First-principles data

When a neutral molybdenum-on-tin antisite (site 1 of 2) in NbMoSn₂S₈ (Pmm2) (24 atoms per supercell) is calculated with rVV10, the density of states within about 0.4 eV of the Fermi level is 0.534 states/eV per atom. In experiments on SrSeO4 (orthorhombic), the density is 4.23 g/cm³. We ran HSE06 on SrSeO₄ (I4₁/a) and found that its lattice constant a is 5.253 Å, its lattice constant c is 12.24 Å, its density is 4.533 g/cm³, its mean distance to the nearest neighbour is 1.805 Å and its shortest distance between two atoms is 1.643 Å. We ran HSE06 on the NbNi₂Al₅(1 0 0) surface (I4/mmm) (7.9 Å thick) and found that its calculated band gap is 0.00 eV. We ran PBEsol on ZrCo₆Ge₆ (Immm) and found that its density of states within about 0.4 eV of the Fermi level is 0.732 states/eV per atom. When a neutral H interstitial in InGa3AsSb3 (R3m) (32-atom cell) is calculated with HISS, the density of states within about 0.4 eV of the Fermi level is 0.091 states/eV per atom. When the AgZn₂GaS₄(1 0 0) surface (I4̄2m) (13.7 Å thick) is calculated with r²SCAN, the ionization potential is 6.36 eV. We ran vdW-DF2 on La₆SbBi₃As₂ (C2) (remark: doubtful: it includes the strain energy of another functional's geometry) and found that its energy of mixing from La6SbBi5 and La6SbAs5 in the C2/m structure is 24.81 meV/atom. We ran HSE06 on Ir4Co5 (I4/mmm) and found that its density of states within about 0.2 eV of the Fermi level is 0.532 states/eV per atom, its spin polarisation near the Fermi level is -11.09 % and its largest spin moment on one atom is 2.198 μB. We ran HSE06 on the (100) surface of MnPd2Ga (I4/mmm) (5.9 Å film) and found that its calculated band gap is 0.00 eV. When the (110) surface of TiTaNbMo6 (Fmm2) (8.6 Å film) is calculated with r²SCAN, the work function is 4.06 eV. We ran PBEsol on Sc₃PtZn₃Si₂ (P31m) and found that its density of states within about 0.4 eV of the Fermi level is 0.407 states/eV per atom. We ran PBEsol on a neutral Ti vacancy in Ti6Rh7Al16 (Fm-3m) (29-atom cell) and found that its density of states within about 0.4 eV of the Fermi level is 0.623 states/eV per atom. When a neutral zirconium-site vacancy in ZrNi₄Ag (F4̄3m) (24 atoms per supercell) is calculated with MS0, the density of states within about 0.4 eV of the Fermi level is 0.735 states/eV per atom, the spin polarisation near the Fermi level is -29.99 %, the net spin moment of the cell is 5.44 μB and the largest spin moment on one atom is 0.406 μB. When WRu₃Ge₄ (R3) is calculated with r2SCAN+SOC, the density of states within about 0.4 eV of the Fermi level is 0.574 states/eV per atom. When FePd₄Pt₄ (C2/m) is calculated with HSE06, the net moment is 0.75 μB per atom. When the TiNb₂Mo₃(1 1 0) surface (P4/mmm) (9.0 Å thick) is calculated with HSE06, the work function is 4.58 eV.